Compound  Symmetry  Method  Remark  net spin moment [μB/atom]
wurtzite-stannite SnHgAg2S4  -  GGA-PBE  -  0.0
Os4SrB4  P4_2/n, No. 86  GGA-PBE  -  0.0
Pt2K3O4  Cmcm, No. 63  r2SCAN meta-GGA  the magnetic order is undecided  0.1
MnLiF4  P2_1/c, No. 14  HSE06+D3  -  0.0